r²SCAN gives La6FeCu2 in P2_1/c, no. 14 a Drude plasma frequency of 1.85 eV, a root mean square (RMS) electron velocity on the Fermi surface of 1.95 ×10⁵ m/s, a ρλ of 30.6 ×10⁻¹⁶ Ω m², a plasma frequency along the direction where it is lowest of 1.76 eV, a largest principal value of ωp of 1.93 eV and a resistivity × MFP along the best axis of 29.0 ×10⁻¹⁶ Ω m².
r²SCAN predicts that V2FeNi5 in Pbam, no. 55 has a Drude plasma frequency of 2.59 eV, a root mean square (RMS) electron velocity on the Fermi surface of 2.13 ×10⁵ m/s, a ρλ of 20.4 ×10⁻¹⁶ Ω m², a plasma frequency along the direction where it is lowest of 2.50 eV, a largest principal value of ωp of 2.71 eV and a resistivity × MFP along the best axis of 17.8 ×10⁻¹⁶ Ω m².
r²SCAN gives VNi15Sn4 in P4/mmm, no. 123 a Drude plasma frequency of 1.78 eV, a root mean square (RMS) electron velocity on the Fermi surface of 2.64 ×10⁵ m/s, a ρλ of 42.5 ×10⁻¹⁶ Ω m², a plasma frequency along the direction where it is lowest of 1.35 eV, a largest principal value of ωp of 1.96 eV and a resistivity × MFP along the best axis of 34.3 ×10⁻¹⁶ Ω m².
r²SCAN predicts that Fe4Co5 in I4/mmm has a Drude plasma frequency of 6.50 eV, a root mean square (RMS) electron velocity on the Fermi surface of 5.53 ×10⁵ m/s, a ρλ of 9.02 ×10⁻¹⁶ Ω m², a plasma frequency along the direction where it is lowest of 6.37 eV, a largest principal value of ωp of 6.76 eV and a resistivity × MFP along the best axis of 7.35 ×10⁻¹⁶ Ω m².
r²SCAN gives RhPt6Cu in P4/mmm, no. 123 a Drude plasma frequency of 5.83 eV, a root mean square (RMS) electron velocity on the Fermi surface of 4.34 ×10⁵ m/s, a ρλ of 7.21 ×10⁻¹⁶ Ω m², a plasma frequency along the direction where it is lowest of 5.08 eV, a largest principal value of ωp of 6.17 eV and a resistivity × MFP along the best axis of 6.57 ×10⁻¹⁶ Ω m².
r²SCAN predicts that Ba4GaSi3 in Pmm2, no. 25 has a Drude plasma frequency of 1.91 eV, a root mean square (RMS) electron velocity on the Fermi surface of 3.55 ×10⁵ m/s, a ρλ of 54.5 ×10⁻¹⁶ Ω m², a plasma frequency along the direction where it is lowest of 0.59 eV, a largest principal value of ωp of 2.75 eV and a resistivity × MFP along the best axis of 29.6 ×10⁻¹⁶ Ω m².
r²SCAN gives Ce2C2Cl in C2/c, no. 15 a Drude plasma frequency of 0.77 eV, a root mean square (RMS) electron velocity on the Fermi surface of 0.98 ×10⁵ m/s, a ρλ of 99.9 ×10⁻¹⁶ Ω m², a plasma frequency along the direction where it is lowest of 0.22 eV, a largest principal value of ωp of 1.06 eV and a resistivity × MFP along the best axis of 60.5 ×10⁻¹⁶ Ω m².
r²SCAN gives Sr3CuGa2 in Pnma a Drude plasma frequency of 2.13 eV, a root mean square (RMS) electron velocity on the Fermi surface of 2.69 ×10⁵ m/s, a ρλ of 32.9 ×10⁻¹⁶ Ω m², a plasma frequency along the direction where it is lowest of 1.15 eV, a largest principal value of ωp of 3.28 eV and a resistivity × MFP along the best axis of 15.4 ×10⁻¹⁶ Ω m².
r²SCAN gives URuAl in P-62m a Drude plasma frequency of 2.48 eV, a root mean square (RMS) electron velocity on the Fermi surface of 2.07 ×10⁵ m/s, a ρλ of 19.6 ×10⁻¹⁶ Ω m², a plasma frequency along the direction where it is lowest of 2.27 eV, a largest principal value of ωp of 2.83 eV and a resistivity × MFP along the best axis of 13.8 ×10⁻¹⁶ Ω m².
r²SCAN predicts that Y2Rh4Ga3Al in P-4m2, no. 115 has a Drude plasma frequency of 4.32 eV, a root mean square (RMS) electron velocity on the Fermi surface of 5.29 ×10⁵ m/s, a ρλ of 14.5 ×10⁻¹⁶ Ω m², a plasma frequency along the direction where it is lowest of 3.63 eV, a largest principal value of ωp of 4.63 eV and a resistivity × MFP along the best axis of 12.5 ×10⁻¹⁶ Ω m².
r²SCAN gives BaCuP2 in P2/m, no. 10 a Drude plasma frequency of 2.60 eV, a root mean square (RMS) electron velocity on the Fermi surface of 5.07 ×10⁵ m/s, a ρλ of 37.9 ×10⁻¹⁶ Ω m², a plasma frequency along the direction where it is lowest of 1.30 eV, a largest principal value of ωp of 3.72 eV and a resistivity × MFP along the best axis of 19.2 ×10⁻¹⁶ Ω m².
r²SCAN predicts that TiPtZn2 in F-43m, no. 216 has a Drude plasma frequency of 2.20 eV, a root mean square (RMS) electron velocity on the Fermi surface of 2.45 ×10⁵ m/s and a ρλ of 29.7 ×10⁻¹⁶ Ω m².
r²SCAN gives ScCu2Si in Cmcm, no. 63 a Drude plasma frequency of 4.37 eV, a root mean square (RMS) electron velocity on the Fermi surface of 5.22 ×10⁵ m/s, a ρλ of 14.2 ×10⁻¹⁶ Ω m², a plasma frequency along the direction where it is lowest of 3.59 eV, a largest principal value of ωp of 5.18 eV and a resistivity × MFP along the best axis of 10.7 ×10⁻¹⁶ Ω m².
r²SCAN predicts that Sr7Al10 in R-3m has a Drude plasma frequency of 2.01 eV, a root mean square (RMS) electron velocity on the Fermi surface of 3.57 ×10⁵ m/s, a ρλ of 46.5 ×10⁻¹⁶ Ω m², a plasma frequency along the direction where it is lowest of 1.77 eV, a largest principal value of ωp of 2.11 eV and a resistivity × MFP along the best axis of 42.5 ×10⁻¹⁶ Ω m².
r²SCAN predicts that YSc5Au6 in Immm, no. 71 has a Drude plasma frequency of 4.70 eV, a root mean square (RMS) electron velocity on the Fermi surface of 5.23 ×10⁵ m/s, a ρλ of 12.2 ×10⁻¹⁶ Ω m², a plasma frequency along the direction where it is lowest of 4.70 eV, a largest principal value of ωp of 4.72 eV and a resistivity × MFP along the best axis of 11.6 ×10⁻¹⁶ Ω m².
r²SCAN gives BaCaAg4In2 in R-3m, no. 166 a Drude plasma frequency of 4.82 eV, a root mean square (RMS) electron velocity on the Fermi surface of 6.27 ×10⁵ m/s, a ρλ of 15.4 ×10⁻¹⁶ Ω m², a plasma frequency along the direction where it is lowest of 2.71 eV, a largest principal value of ωp of 5.58 eV and a resistivity × MFP along the best axis of 12.2 ×10⁻¹⁶ Ω m².
r²SCAN predicts that Sr2Au4Ga3Si in P-4m2 has a Drude plasma frequency of 4.83 eV, a root mean square (RMS) electron velocity on the Fermi surface of 7.07 ×10⁵ m/s, a ρλ of 15.4 ×10⁻¹⁶ Ω m², a plasma frequency along the direction where it is lowest of 2.33 eV, a largest principal value of ωp of 5.68 eV and a resistivity × MFP along the best axis of 11.1 ×10⁻¹⁶ Ω m².
r²SCAN gives ScCoRuGe in F-43m, no. 216 a Drude plasma frequency of 1.46 eV, a root mean square (RMS) electron velocity on the Fermi surface of 3.15 ×10⁵ m/s and a ρλ of 91.2 ×10⁻¹⁶ Ω m².
r²SCAN predicts that CaY2SnN in P4/mmm, no. 123 has a Drude plasma frequency of 3.29 eV, a root mean square (RMS) electron velocity on the Fermi surface of 4.86 ×10⁵ m/s, a ρλ of 22.4 ×10⁻¹⁶ Ω m², a plasma frequency along the direction where it is lowest of 3.28 eV, a largest principal value of ωp of 3.31 eV and a resistivity × MFP along the best axis of 21.9 ×10⁻¹⁶ Ω m².
r²SCAN gives BaMg2Au4Zn in R-3m, no. 166 a Drude plasma frequency of 4.54 eV, a root mean square (RMS) electron velocity on the Fermi surface of 6.58 ×10⁵ m/s, a ρλ of 17.7 ×10⁻¹⁶ Ω m², a plasma frequency along the direction where it is lowest of 2.56 eV, a largest principal value of ωp of 5.26 eV and a resistivity × MFP along the best axis of 13.9 ×10⁻¹⁶ Ω m².
r²SCAN gives Hf2RhAu in P4/mmm, no. 123 a Drude plasma frequency of 5.70 eV, a root mean square (RMS) electron velocity on the Fermi surface of 5.50 ×10⁵ m/s, a ρλ of 8.53 ×10⁻¹⁶ Ω m², a plasma frequency along the direction where it is lowest of 3.89 eV, a largest principal value of ωp of 6.42 eV and a resistivity × MFP along the best axis of 6.83 ×10⁻¹⁶ Ω m².
r²SCAN predicts that BaSrGaGe in Amm2, no. 38 has a Drude plasma frequency of 1.99 eV, a root mean square (RMS) electron velocity on the Fermi surface of 3.44 ×10⁵ m/s, a ρλ of 43.5 ×10⁻¹⁶ Ω m², a plasma frequency along the direction where it is lowest of 0.73 eV, a largest principal value of ωp of 2.88 eV and a resistivity × MFP along the best axis of 21.2 ×10⁻¹⁶ Ω m².
r²SCAN gives HfFe4Zn8 in I4/mmm, no. 139 a Drude plasma frequency of 2.97 eV, a root mean square (RMS) electron velocity on the Fermi surface of 2.70 ×10⁵ m/s, a ρλ of 16.0 ×10⁻¹⁶ Ω m², a plasma frequency along the direction where it is lowest of 2.89 eV, a largest principal value of ωp of 3.11 eV and a resistivity × MFP along the best axis of 14.3 ×10⁻¹⁶ Ω m².
r²SCAN gives CuAu2ZnAl in P2_1/m, no. 11 a Drude plasma frequency of 6.16 eV, a root mean square (RMS) electron velocity on the Fermi surface of 10.8 ×10⁵ m/s, a ρλ of 14.5 ×10⁻¹⁶ Ω m², a plasma frequency along the direction where it is lowest of 5.04 eV, a largest principal value of ωp of 6.75 eV and a resistivity × MFP along the best axis of 11.9 ×10⁻¹⁶ Ω m².